Calculations on the gas-phase reaction Sb(NEtMe)3 → Sb(NHMe)(NEtMe)2 + C2H4 with ωB97M(2)//PBE0-D3(BJ) (remark: not checked against measurements) yield an activation enthalpy at 298 K (one step) of 261.3 kJ/mol.

Calculations on N on O's site in amorphous Ga-Zn oxide (Ga:Zn = 2:1) (at an O site originally bonded to Ga at 1.83 Å, Ga at 1.94 Å, Zn at 2.09 Å) with HSE06 (relaxed in HSE06) (remark: a learned potential made the glass; not checked against measurements, and a related check on crystals missed; one site in one model; includes a lasting rearrangement of the glass) yield a transition level below conduction band (+1/0) of 1.75 eV, a transition level above valence band (+1/-1) of 1.75 eV and a transition level above valence band (+1/0) of 1.58 eV.

With CCSD(T)//ωB97X-D3(BJ), we obtain for the gas-phase electron-impact dissociative ionization TiHF2 + e⁻ → F⁺ + TiHF + 2e⁻ (remark: not checked against measurements) a thermochemical threshold energy at 0 K of 23.87 eV.

Calculations on a Cl atom (in Cl2Hf; bonded to Hf, and to Hf of the surface) of the adsorbed product of the step O-H* + O-HfCl3* → (O)2HfCl2* + HCl (earlier: HfCl4 binds at O-H and loses Cl as HCl) on hydroxylated m-HfO2(-111) slab with 2.3 singly coordinated and 2.3 bridge-bonded OH groups per nm² of surface (coverage 0.76 per nm²) with PBEsol ΔSCF on r2SCAN+rVV10 geometries (remark: not checked against measurements; the product may have lower forms) yield a core-level Cl 2p3/2 binding-energy shift (relative to Cl bonded to Hf in gaseous HfCl4) of -1.54 eV.

With r2SCAN meta-GGA, we obtain for a Ga atom (bonded to 4 O; 3.11 Å from the defect) at interstitial H (charge -1; as H on metal; nearest metals Ga at 1.7 Å, In at 2.0 Å, Ga at 3.1 Å, Ga at 3.2 Å and Ga at 3.2 Å) in amorphous oxide of In and Ga in the atomic ratio 1:5 (remark: not checked against measurements; a learned potential made the glass; usually not the lowest form at this charge; includes a lasting rearrangement of the glass; without the cell's charged background, about 0.2 eV higher per unit of positive charge; with the core hole its sign may differ) an initial-state Ga 1s binding-energy shift (relative to its element's mean in the defect-free film) of -0.12 eV and an initial-state Ga 1s binding-energy shift (relative to the same atom without the defect) of 0.00 eV.

With HSE06 on r2SCAN+rVV10 geometries, we obtain for an unsupported 4-cation-layer Hf0.5Zr0.5O2 (010) slab cleaved from the antipolar Pbca phase (indexed on a 10.0 × 5.2 × 5.1 Å cell, Hf and Zr in alternate planes, bare) (remark: not checked against measurements) a surface energy (mean of both faces) of 1.6 J/m2, an energy relative to the bulk monoclinic (P21/c) phase of 690.8 meV per cation, an energy of the crystal that it was cut from relative to the bulk monoclinic (P21/c) phase of 55.4 meV per cation and a magnitude of the difference between its faces' vacuum levels of 0.02 eV.

Calculations on C on S's site next to C on S's site in 2H-MoS2 (space group P63/mmc) (2H polytype, at the measured lattice, charge 0, atom: S with 3 Mo at 2.40 to 2.41 Å, 3.2 Å from the defect) with r2SCAN meta-GGA yield a Bader charge of S (ground state) of -0.65 e and a change in the Bader charge of S (from the perfect crystal) of -0.02 e.

With r2SCAN+rVV10 + transition-state theory with a kT/h prefactor, we obtain for a Si dangling bond back-bonded to three O atoms near the Si(001)/SiO2 interface, model 3 (3.6 Å into the amorphous SiO2 from interface 2, total charge 0, reaction: Si• + H2 → Si-H + H) (remark: one path at one site in one model; the same calculation in HSE06 missed its lab check) a log10 of the zero-point-corrected forward rate per second (at 125 °C) of 8.5 and a log10 of the zero-point-corrected forward rate per second (at 400 °C) of 10.5.

Calculations on Ru_S in free-standing monolayer 2H-WS2 with dielectric-dependent range-separated hybrid r2SCAN (remark: such values missed their lab check) yield a transition level above valence band (+1/0) of 0.59 eV, a transition level below conduction band (+1/0) of 2.34 eV, a transition level relative to the vacuum level (+1/0) of -5.84 eV, a transition level above valence band (0/-1) of 2.49 eV, a transition level below conduction band (0/-1) of 0.44 eV and a transition level relative to the vacuum level (0/-1) of -3.94 eV.

Calculations on single Ti adatom on suspended monolayer 1H (trigonal prismatic) MoS2 with one Mo site occupied by Re with RPBE on r2SCAN+rVV10 geometries (remark: the same calculation in r2SCAN+rVV10 missed its lab check) yield an energy relative to the free atom (at the transition state for passing through) of -1.01 eV and an energy relative to an adatom on the pristine sheet (at the transition state for passing through) of 1.07 eV.

With PBE0-D3(BJ)//ωB97X-D3(BJ), we obtain for the electron-induced heterolytic cleavage SnCl2I2 → SnCl2I⁺ + I⁻ in the gas phase (remark: not checked against measurements) a thermochemical threshold energy at 0 K of 7.68 eV.

Calculations on Na on Ga's site in zinc-blende GaP (space group F-43m) (in the growth that favours it most, with chemical potentials relative to the elements of -0.58 eV for Na and -0.61 eV for Ga) with r2SCAN with HSE06 band edges (remark: not checked against measurements) yield a formation energy with Fermi level at valence band top (charge 0) of 3.42 eV, a formation energy with Fermi level at valence band top (charge -2) of 4.69 eV and a formation energy with Fermi level in mid gap of 2.43 eV.

Calculations on the etch step (*Ge)(*Si)(*SiH)SiH + H(g) → (*Ge)(*SiH)SiH2 + *Si• (H• breaking the Si-Si back bond; Ge in place of one of the site's Si neighbours) on Si(100)-(2×1) slab fully H-capped at the dimers, one H per dimer atom (1.18 nm² cell) with r2SCAN+rVV10 yield a zero-point correction to the reaction energy (from the separated reactants to the product) of 0.19 eV.

With rev-vdW-DF2//r2SCAN+rVV10, we obtain for the reaction O-H* + (O)2MoCl3* → (O)3MoCl2* + HCl (later ligand exchange; following O-H* + MoCl5 → O-MoCl4* + HCl and then O-H* + O-MoCl4* → (O)2MoCl3* + HCl; the grafted Mo is bonded to two O of the surface) on amorphous SiO2 with an areal OH density of 4.1 groups/nm² (1.45 nm² cell) (remark: r2SCAN+rVV10 missed its lab check on barriers; one patch of a glass that a learned potential made) an activation barrier of 0.73 eV, a reverse barrier (from the adsorbed products) of 0.01 eV and an overall barrier (largest rise from any state to a later one, desorption included) of 0.91 eV.

Calculations on an O atom (bonded to 3 In and 1 Ga; to 2 In and 1 Ga without the defect; 3.85 Å from the defect) at interstitial H (charge +1; as a hydroxyl; nearest metals In at 2.4 Å, In at 2.7 Å, Zn at 2.8 Å, Ga at 2.8 Å and In at 2.9 Å) in a-InGaZnO4 with r2SCAN meta-GGA (remark: not checked against measurements; a learned potential made the glass; without the cell's charged background, about 0.2 eV higher per unit of positive charge; with the core hole its sign may differ) yield an initial-state O 1s binding-energy shift (relative to its element's mean in the defect-free film) of -0.03 eV and an initial-state O 1s binding-energy shift (relative to the same atom without the defect) of 0.14 eV.

Calculations on Cu on Al's site in zinc-blende AlP (space group F-43m) (charge -2, no free-carrier scattering) with r2SCAN + T-matrix and Boltzmann transport (remark: this method missed its lab check on dopants that give free carriers; the defect's scattering is probably a little low) yield a lattice thermal conductivity at 300 K (1e17 defects/cm³) of 106 W/(m K), a lattice thermal conductivity at 300 K (1e18 defects/cm³) of 104 W/(m K), a lattice thermal conductivity at 300 K (1e19 defects/cm³) of 89.8 W/(m K), a lattice thermal conductivity at 300 K (1e20 defects/cm³) of 50.5 W/(m K) and a lattice thermal conductivity at 300 K (1e21 defects/cm³) of 20.0 W/(m K).

Calculations on the removal of one oxygen atom from an isolated OsOCl2 molecule to leave OsCl2 with PBE0-D3(BJ)//ωB97X-D3(BJ) (remark: not checked against measurements) yield a bond dissociation energy at 0 K of 5.62 eV.

With HISS + transition-state theory with a kT/h prefactor, we obtain for an O vacancy near the interface of amorphous SiO2 on amorphous InGaZnO4 (3.3 Å into the amorphous InGaZnO4 from interface 1, total charge +1, reaction: H in the O vacancy → the vacancy + H on a nearby anion) (remark: one path at one site in one model; not checked against measurements) a log10 of the zero-point-corrected reverse rate per second (at 125 °C) of -3.9 and a log10 of the zero-point-corrected reverse rate per second (at 400 °C) of 3.2.

With DFT (PBEsol), we obtain for perovskite-phase SrZrO3 ((111) film at 0% biaxial strain, space group Pnma, pseudocubic axes a ≤ b ≤ c, single domain at 0 K and fixed strain) (remark: not checked against measurements) a mean static permittivity of 37.6, a static permittivity normal to the film of 38.9, a static permittivity along a of 39.7, a static permittivity along b of 36.5 and a static permittivity along c of 36.5.

Calculations on the gas-phase dissociation Hf(SiMe3)Cl3⁺ → Hf(SiMe3)Cl2⁺ (rearranged) + Cl with ωB97M-V//ωB97X-D3(BJ) (remark: not checked against measurements) yield a dissociation energy at 0 K of 3.62 eV.

With LDA + Landauer transport, we obtain for fcc Cu Σ5 (310)[001] symmetric tilt grain boundary with Mo segregant (substituting for Cu, 2.47 solute atoms per nm²) (remark: the same calculation in r2SCAN missed its lab check on pure metals' clean boundaries; what a magnetic solute adds depends strongly on the functional; the functionals differ on the solute's moment; may not be converged; its magnetic state is unsure) a specific resistance of one spin channel alone (spin up) of 1.30 fΩ m² and a specific resistance of one spin channel alone (spin down) of 1.30 fΩ m².

With r2SCAN+rVV10, we obtain for Y_Al at the 180° (21-30) domain wall in wurtzite AlN (an IDB* with a kink every 2½ cells, whose step moves those kinks, charge 0, one defect per 82 Å² of wall) (remark: not checked against measurements) a barrier for the wall to step through the defect (easier direction) of 0.795 eV, a barrier for the wall to step through the defect (harder direction) of 0.827 eV, a highest overall climb for the wall to pass the defect (easier direction) of 1.181 eV, a highest overall climb for the wall to pass the defect (harder direction) of 1.198 eV and a barrier for the same area of wall without the defect of 1.025 eV.

With CCSD(T)//ωB97X-D3(BJ), we obtain for the gas-phase dissociation AlMeCl → AlCl + CH3 (remark: not checked against measurements) a bond dissociation energy at 0 K of 1.42 eV.

Calculations on interstitial Ta in 2H-MoSe2 (space group P63/mmc) with HSE06 hybrid DFT (remark: a lower state may be missing; spin-orbit coupling matters here, and is left out; less sure for a partly filled d or f shell; a charge may not be stable; this method missed its lab check) yield a transition level above valence band (+3/+2) of 0.17 eV and a transition level below conduction band (+3/+2) of 1.25 eV.

Calculations on SiH4 adsorbed on bare monoclinic ZrO2(001) (coverage 0.93 per nm², intact) with RPBE-D3//r2SCAN+rVV10 (remark: not checked against measurements; the surface is metastable, as it has a lower form; at best metastable, as a reacted form is lower in r2SCAN+rVV10; a bond of the surface opens) yield an adsorption energy (negative if bound) of -0.93 eV.

Calculations on Zn/V co-substituted AlN in the layered hexagonal phase, kept flat, with cation-site fractions of 16.7% and 8.33%, respectively (stress-free, one quasi-random Al36Zn8V4N48 cell) with HSE06 on r2SCAN+rVV10 geometries (remark: not checked against measurements) yield a highest filled level relative to the wurtzite phase's (aligned at the anions) of 0.59 eV and a lowest empty level relative to the wurtzite phase's (aligned at the anions) of -0.45 eV.

With harmonic transition-state theory on RPBE//rev-vdW-DF2, we obtain for TaBr2(a) → TaBr(a) + Br(a) on the Al-terminated (110) face of Al3Ta a log10 of the forward rate constant in s⁻¹ (200 °C) of 5.8, a log10 of the forward rate constant in s⁻¹ (300 °C) of 6.9, a log10 of the forward rate constant in s⁻¹ (400 °C) of 7.7 and a log10 of the backward rate constant in s⁻¹ (300 °C, per site at unit coverages) of 9.2.

Calculations on tetragonal (P42/nmc) ZrO2 with Lu on 3.12% of the cation sites and Ta on 3.12% of the cation sites (stress-free, one quasi-random Zr30LuTaO64 cell) with r2SCAN meta-GGA (remark: the same calculation in r2SCAN+rVV10 missed its lab check) yield an energy relative to the polar Pca21 phase of 29.8 meV per formula unit.

Calculations on W incorporated on the Al sublattice (W_Al) in α-alumina (space group R-3c, No. 167) (neutral, 3 unpaired electrons, 1e20 defects/cm³) with PBEsol (partly with r2SCAN force constants) + T-matrix and Boltzmann transport (remark: the same calculation in r2SCAN missed its lab check; leaves out scattering by the defect's spin or reorientation; may not be converged in the phonon mesh) yield a lattice thermal conductivity at 300 K (perpendicular to c) of 24.0 W/(m K) and a lattice thermal conductivity at 300 K (along c) of 24.1 W/(m K).

With rev-vdW-DF2, we obtain for the reaction AlH3Br(a) → AlH3(a) + Br(a) on Al-terminated γ-TiAl(110) a Al-Br distance in the transition state (breaking bond) of 2.93 Å, a magnitude of the transition state's imaginary frequency (rigid slab) of 53 cm-1, a net Bader charge on the adsorbate in the transition state of -1.91 e and a zero-point correction to the forward barrier of -0.03 eV.

With harmonic transition-state theory on rev-vdW-DF2, we obtain for the reaction AlBrCl* → AlCl* + Br* on Al-terminated Al3Ti(110) (remark: this method missed its lab check on barriers) a log10 of the forward rate constant in s⁻¹ (200 °C) of 9.5, a log10 of the forward rate constant in s⁻¹ (300 °C) of 10.0, a log10 of the forward rate constant in s⁻¹ (400 °C) of 10.4 and a log10 of the backward rate constant in s⁻¹ (300 °C, per site at unit coverages) of 12.3.

Calculations on a 4-atom Au cluster on Ru(0001), with a quarter layer of O in hcp hollows (2×2) (lowest heaped or upright form) with r2SCAN+rVV10 (remark: the slab's magnetism may be an artefact) yield a shortest Au-Au distance within the cluster of 2.67 Å, a shortest distance to a surface Ru atom of 2.67 Å, a net Bader charge on the cluster of -0.47 e, a net Hirshfeld spin moment on the cluster of 0.0 μB and an adhesion energy against the free cluster frozen in this shape (positive if bound) of 7.75 eV.